Simulation summary

PBEsol+DMFT run on CuO₃Sr₂ (space group No. 71), biaxial ε∥ = -1%, (010) plane finished: largest paramagnetic-state d-shell local moment at long times = 0.128 μB, maximum short-time (τ = 0) d-shell moment = 0.756 μB, quasiparticle mass renormalization = 1.558
PBEsol+DMFT run on CFeMgNi₂ (space group No. 123), under uniaxial strain of -1.5% in the [100] direction, other dimensions fixed finished: largest paramagnetic-state d-shell local moment at long times = 0.734 μB, maximum short-time (τ = 0) d-shell moment = 1.816 μB, quasiparticle mass renormalization = 1.875
PBEsol+DMFT run on MgNiPtZn (space group No. 216), in the unit cell of MgIrPtZn finished: largest paramagnetic-state d-shell local moment at long times = 0.118 μB, maximum short-time (τ = 0) d-shell moment = 0.899 μB, quasiparticle mass renormalization = 1.308
PBEsol+DMFT run on hexagonal B₂V, -1.5% uniaxial strain parallel to [0001] finished: largest paramagnetic-state d-shell local moment at long times = 0.114 μB, maximum short-time (τ = 0) d-shell moment = 1.757 μB, quasiparticle mass renormalization = 1.185